Calculated properties

ZrO$_{2}$ (polar orthorhombic, No. 29) doped with La and Ta on 6.25% and 6.25% of the cation sites respectively, (001) film at 0% biaxial strain, one quasi-random Zr28La2Ta2O64 cell, uniform polarization reversal with oxygen crossing the cation planes, through Pbcm by HSE06 on r²SCAN+rVV10 geometries -> calculated band-gap energy (at the transition state) 5.18 eV